Calculated properties

According to harmonic transition-state theory on r2SCAN+rVV10//rev-vdW-DF2, the reaction MoHCp(CO)3* → MoHCp(CO)2* + CO* on Mo(110) precovered with 11.4 H per nm² (1.75 nm² surface supercell) (remark: the same calculation in rev-vdW-DF2 missed its lab check on clean surfaces' barriers; the saddle has no imaginary mode on a rigid slab; DFT didn't follow the whole path; the saddle is mainly another motion than the bond's breaking; may be too fast, as any rise to the separated fragments isn't counted) has a log10(sr) at 300 °C, with sr the reactive sticking coefficient without blocking by the layer of 0.0.
According to r2SCAN+rVV10//rev-vdW-DF2, Ru(acetylacetonato)3 on (0001)-oriented Ru with predeposited Zn at an areal density of 15.7 atoms/nm² (1.59 nm² cell, acac: acetylacetonate) (remark: the same calculation in rev-vdW-DF2 missed its lab check on clean surfaces) has a ΔE_ads (negative for stable adsorption) of -0.74 eV.
At the RPBE ΔSCF on r2SCAN+rVV10 geometries level, a C atom (in C6H18N3Si; bonded to 3 H and N; 3.9 Å above the adsorbate-free surface's top heavy atom) of reacted SiH(NMe2)3 (split into C6H18N3Si (on Ta) and H (on Ta)) on Ta(110) (clean surface) (coverage 0.81 × 10¹⁴ cm⁻²) (remark: its lab check passed, but had no case like this; other products may be lower) shows an EB(C 1s) (EF = 0, calibrated to one experimental line) of 285.69 eV.
According to DFT (PBEsol), an atomic H adsorbate on the (111)-oriented surface of Al (space group Fm-3m, cubic) (H* on the hcp site in the middle of the terrace (CN = 3 to terrace Al), one adsorbate per 8.5 Å step length, non-reconstructed (332) vicinal slab, 13.1 Å terraces, close-packed B-step with a triangular microfacet) (remark: converged only to about 0.04 eV) has a WF shift vs. the pristine surface of 0.00 eV.